DFT results

When BaBi2Al2O7 [R32] (-1% [0001] uniaxial strain) is calculated with HSE06, the calculated band-gap energy is 4.61 eV.
When Zr2Fe3Co [P6_3/mmc] (lattice parameters set to Nb2Fe3Co values) is calculated with N12, the calculated band-gap energy is 0.00 eV.
We ran HSEsol+SOC on C8H8Cl4 [P21/c] and found that its calculated band-gap energy is 4.94 eV.
We ran PBEsol on MnW5 [Cmmm] (spins alternating (010) planes) and found that its cell volume per atom is 15.0 Å^3/atom.
We ran LAK on W2Si3Ge [Amm2] (-2.4% uniaxial strain along [100]) and found that its average DOS within approximately ±0.2 eV of the Fermi level is 0.075 states/eV per atom.
When CsGeSbI6 [P312] is calculated with PBEsol, the cell volume per atom is 48.4 Å^3/atom.
When TiNiAl4 [I2_12_12_1] is calculated with HSE12, the calculated band-gap energy is 0.00 eV.
We ran PBEsol on Cu2PbS2Te [Imm2] (remark: doubtful) and found that its b-axis length is 13.44 Å and its c lattice constant is 5.236 Å.
When Fe2Pt3Ni2 [Cm] (-2% biaxial strain in the (010) plane) is calculated with PBEsol, the longest Fe–X distance (X = first-shell neighbor) is 2.735 Å and the strain perpendicular to the (010) plane is 1.890 %.
When Ta3TiMn8W4 [Pm-3m] is calculated with PBEsol, the average DOS within approximately ±0.4 eV of the Fermi level is 0.990 states/eV per atom.
We ran PBEsol on Ba4Hf3O10 [I4/mmm] (-1% uniaxial strain along [001]) and found that its energy relative to the unstrained structure is 1.216 meV/atom and its uniaxial tensile stress (negative in compression) is -2.423 GPa.
We ran PBEsol on MgHgBeS3 [P3m1] and found that its θD^el is 243.9 K.
When KInP2S7 [C2] is calculated with r²SCAN (remark: doubtful), the directionally averaged hole effective mass (harmonic mean) is 1.312 m₀.
When Mg2GaAl3O8 [R3m] (+1.2% biaxial strain parallel to (10-10)) is calculated with HSE06, the calculated band-gap energy is 5.23 eV.
When Sc4BiTe3 [Pmmm] is calculated with vdW-DF3-opt1, the average DOS within approximately ±0.2 eV of the Fermi level is 0.704 states/eV per atom.
We ran HLE17 on a 2D form of ordered InTe0.5Se0.5 (remark: doubtful) and found that its electron affinity is 5.62 eV.
We ran r²SCAN on Ba2FePbO6 [Fm-3m] (under 12 GPa pressure) (remark: not the ground state) and found that its total magnetic moment per atom is 0.40 μB per atom.
When Tl2SnSeTe [P2_1/m] is calculated with HSE06, the reflectivity at 589 nm is 43.19 %, the refractive index n (λ = 589 nm) is 4.303, the 589 nm extinction coefficient is 1.476, the refractive index n (λ = 193 nm) is 1.066 and the 193 nm extinction coefficient is 1.805.
We ran PBEsol on La3NbO7 [Cmcm] (+1.6% [010] uniaxial strain) and found that its energy relative to the unstrained structure is 1.409 meV/atom and its uniaxial tensile stress (negative in compression) is 2.133 GPa.
When Ba2GaNbO6 [P4/mmm] (-0.8% [100] uniaxial strain) is calculated with PBEsol, the minimum optical phonon frequency ω_min at the Γ point (imaginary modes negative) is -94.47 cm^-1.
We ran HSE06 on Pd5As [C2/m] and found that its E_form is -0.42 eV per atom.
We ran PBEsol on Sc4CuSeS2 [P2/m] and found that its E_form is -1.43 eV per atom.
We ran PBEsol on Hg3SbI3 [Pm] and found that its calculated smallest direct gap is 0.254 eV.
We ran HSE06+D3(BJ) on C2H3N [P2_1/c] and found that its calculated smallest direct gap is 8.592 eV.